Computed values

r2SCAN meta-GGA run on monoclinic Au6Al2Ge in C2/m, No. 12 finished: interband ε2 at 3 eV = 9.8, interband ε2 at 5 eV = 5.3